Calculated properties

With TPSS, we obtain for TiPdAs in P-62m an average DOS within approximately ±0.2 eV of the Fermi level of 0.694 states/eV per atom, a spin polarization near the Fermi level of 16.98 % and a maximum site-projected spin moment of 0.433 Bohr magnetons.
Calculations on gamma′-Ni4N (+1.2% biaxial strain in the (001) plane) with r²SCAN yield a V/N of 10.2 Å3/atom.
Calculations on BaAs2B2O7 in R32 with r²SCAN+D3(BJ)-ATM yield an ε(0) of 10.6.
With PBEsol+DMFT, we obtain for Ti2Al3 in Fdd2 a largest long-lived d-shell local moment in the paramagnetic state of 0.154 Bohr magnetons, a largest equal-time local magnetic moment of any d shell of 1.669 Bohr magnetons and a mass enhancement m*/m of 1.177.
Calculations on L12 Pt3Sn with HSE yield a minimum optical phonon frequency ω_min at the Γ point (imaginary modes negative) of 94.67 cm^-1.
With r²SCAN+D3(BJ)-ATM, we obtain for KIrS2 in R-3m, No. 166 a minimum optical phonon frequency ω_min at the Γ point (imaginary modes negative) of 114.9 cm^-1, an orientationally averaged electronic relative permittivity εr,∞ of 7.868 and a static refractive index n(0) averaged over directions of 2.805.
With GGA-PBEsol, we obtain for WNi4 in R-3m, No. 166 an elastic Debye temperature θD of 283.9 K.
With optB88-vdW, we obtain for CdAu2F8 in C2/m, No. 12 (remark: doubtful) an electron band mass of 1.68 m_e.
Calculations on LiHfRhPb in F-43m, No. 216 with r²SCAN (remark: without LO-TO splitting) yield a highest optical phonon frequency at Γ of 365 cm^-1.
With HSE, we obtain for BaPdAlSi2 in I4mm a minimum optical phonon frequency ω_min at the Γ point (imaginary modes negative) of 82.36 cm^-1.
With HISS, we obtain for Nb2Rh in I4/mcm, No. 140 a computed band-gap energy of 0.00 eV.
Calculations on NaSrP in F-43m, No. 216 with TM yield a ΔHf of -0.79 eV/atom.
Calculations on BaSrZrPdO6 in F-43m, No. 216 with r²SCAN yield a maximum phonon frequency at Γ (simulation cell) of 784.9 cm^-1.
With r²SCAN+D3(BJ)-ATM, we obtain for Al4CO4 in Cmc21, No. 36 (-1% uniaxial strain along [010]) (remark: without LO-TO splitting) a highest optical phonon frequency at Γ of 929 cm^-1.
Calculations on MgSnCl6 in R-3, No. 148 with evGW0@r²SCAN yield a computed lowest direct band-gap energy E_dir of 5.125 eV.
With GGA-PBEsol, we obtain for CaZn3S4 in Amm2 (remark: without LO-TO splitting) a highest optical phonon frequency at Γ of 341 cm^-1.